Calculated properties

We ran phonons alone in r2SCAN, at 300 K on CoPdAs4 [P2/m] and found that its mean free path of electrons at 300 K in r2SCAN is 8.5 nm. When KPd6Se2 [P4/mmm] is calculated with phonons alone in r2SCAN, at 300 K, the mean free path of electrons at 300 K in r2SCAN is 2.9 nm. We ran phonons alone in r2SCAN, at 300 K on Zr6O2N [Pnnm] and found that its mean free path of electrons at 300 K in r2SCAN is 3.6 nm. We ran phonons alone in r2SCAN, at 300 K on MgRu2Sb [Fm-3m] and found that its mean free path of electrons at 300 K in r2SCAN is 30.1 nm. We ran phonons alone in r2SCAN, at 300 K on Pr2Ni3Ge5 [Ibam] and found that its mean free path of electrons at 300 K in r2SCAN is 8.4 nm. When HfNbC2 [R-3m] is calculated with phonons alone in r2SCAN, at 300 K, the mean free path of electrons at 300 K in r2SCAN is 5.2 nm. We ran phonons alone in r2SCAN, at 300 K on TiCu3Al2 [P63/mmc] and found that its mean free path of electrons at 300 K in r2SCAN is 5.3 nm. We ran phonons alone in r2SCAN, at 300 K on ordered Hf1.5Zr0.5N [C2/m] and found that its mean free path of electrons at 300 K in r2SCAN is 2.8 nm. When Zr5N2 [C2/c] is calculated with phonons alone in r2SCAN, at 300 K, the mean free path of electrons at 300 K in r2SCAN is 3.0 nm. We ran phonons alone in r2SCAN, at 300 K on SrRh2P2 [I4/mmm] and found that its mean free path of electrons at 300 K in r2SCAN is 4.0 nm. When Sc5Zr3N8 [R-3m] is calculated with phonons alone in r2SCAN, at 300 K, the mean free path of electrons at 300 K in r2SCAN is 11.3 nm. We ran phonons alone in r2SCAN, at 300 K on NiCu2Zn [P4/mmm] and found that its mean free path of electrons at 300 K in r2SCAN is 29.5 nm. When ScNiGa2 [Cmcm] is calculated with phonons alone in r2SCAN, at 300 K, the mean free path of electrons at 300 K in r2SCAN is 8.5 nm. We ran phonons alone in r2SCAN, at 300 K on Mg2ZrN2 [P-3m1] and found that its mean free path of electrons at 300 K in r2SCAN is 14.8 nm. We ran phonons alone in r2SCAN, at 300 K on KCu2Se2 [I4/mmm] and found that its mean free path of electrons at 300 K in r2SCAN is 5.4 nm. When rocksalt ScS [Fm-3m] is calculated with phonons alone in r2SCAN, at 300 K, the mean free path of electrons at 300 K in r2SCAN is 2.8 nm. We ran phonons alone in r2SCAN, at 300 K on CsCl-type ScIr and found that its mean free path of electrons at 300 K in r2SCAN is 109.4 nm. When Ti3SnN [Cmcm] is calculated with phonons alone in r2SCAN, at 300 K, the mean free path of electrons at 300 K in r2SCAN is 3.9 nm. We ran phonons alone in r2SCAN, at 300 K on TaV2C [Cmcm] and found that its mean free path of electrons at 300 K in r2SCAN is 10.5 nm. When RbPd5Sb3 [Cmcm] is calculated with phonons alone in r2SCAN, at 300 K, the mean free path of electrons at 300 K in r2SCAN is 5.8 nm. We ran phonons alone in r2SCAN, at 300 K on Hf3C2N [Immm] and found that its mean free path of electrons at 300 K in r2SCAN is 12.7 nm. We ran phonons alone in r2SCAN, at 300 K on Ag3SiS4 [I-42m] and found that its mean free path of electrons at 300 K in r2SCAN is 1.2 nm. When Sc3Hf4N8 [C2/m] is calculated with phonons alone in r2SCAN, at 300 K, the mean free path of electrons at 300 K in r2SCAN is 13.1 nm. When Rh [Fm-3m] is calculated with phonons alone in r2SCAN, at 300 K, the mean free path of electrons at 300 K in r2SCAN is 7.7 nm. When CaPt4Si2 [P42/mnm] is calculated with phonons alone in r2SCAN, at 300 K, the mean free path of electrons at 300 K in r2SCAN is 5.7 nm. We ran phonons alone in r2SCAN, at 300 K on TiVN [P4/nmm] and found that its mean free path of electrons at 300 K in r2SCAN is 8.0 nm. When CsNd3Se4 [P63/mmc] is calculated with phonons alone in r2SCAN, at 300 K, the mean free path of electrons at 300 K in r2SCAN is 2.8 nm. We ran phonons alone in r2SCAN, at 300 K on Li2AgIn [F-43m] and found that its mean free path of electrons at 300 K in r2SCAN is 12.7 nm. We ran phonons alone in r2SCAN, at 300 K on Li2AgGa2 [R-3m] and found that its mean free path of electrons at 300 K in r2SCAN is 12.4 nm. When MoCoB [Pnma] is calculated with phonons alone in r2SCAN, at 300 K, the mean free path of electrons at 300 K in r2SCAN is 9.5 nm. We ran phonons alone in r2SCAN, at 300 K on Y2RhSi [Amm2] and found that its mean free path of electrons at 300 K in r2SCAN is 3.4 nm. When Ti2ReB2 [P4/mbm] is calculated with phonons alone in r2SCAN, at 300 K, the mean free path of electrons at 300 K in r2SCAN is 18.4 nm.